First-principles data

cyclo[CCH(O)CH2CH2CCHCH2CH2](ads) + O(ads) → cyclo[CCH(O)CH2CH2CCHCHCH2](ads) + OH(ads) on Rh(100) was studied in rev-vdW-DF2 (remark: a lower path, on which other bonds change too, may exist), where its dTS(C-H), breaking bond equals 1.31 Å, its r(H···O) of the newly forming bond in the transition structure equals 1.38 Å, its absolute value of the transition-state imaginary frequency, frozen slab equals 1256 cm-1, its net QTAIM charge on the adsorbate in the transition state equals -1.27 e and its ZPE(TS) − ZPE(reactant state) equals -0.13 eV.
cyclo[CCCH2CH2CH(O)CCH2CH](ads) + O(ads) → cyclo[CCCH2CH2CH(O)CCHCH](ads) + OH(ads) on Ir(100) was studied in rev-vdW-DF2, where its dTS(C-H), breaking bond equals 1.38 Å, its r(H···O) of the newly forming bond in the transition structure equals 1.20 Å, its absolute value of the transition-state imaginary frequency, frozen slab equals 1221 cm-1, its net QTAIM charge on the adsorbate in the transition state equals -1.48 e and its ZPE(TS) − ZPE(reactant state) equals -0.14 eV.
the reaction Ru(chd)* → Ru(cyclo[CH2CHCHCHCHCH])* + H* on Ru(10-15) precovered with 13.3 O per nm² (1.35 nm² cell, chd: 1,3-cyclohexadiene) was studied in rev-vdW-DF2 (remark: the barrier may be too high, as the path starts above the reactants' lowest state; the search may have missed a lower arrangement of the layer; the barrier may be too low, as DFT didn't follow the whole path), where its dTS(C-H), breaking bond equals 1.60 Å, its absolute value of the transition-state imaginary frequency, frozen slab equals 517 cm-1, its net QTAIM charge on the adsorbate in the transition state equals 1.27 e and its ZPE(TS) − ZPE(reactant state) equals -0.12 eV.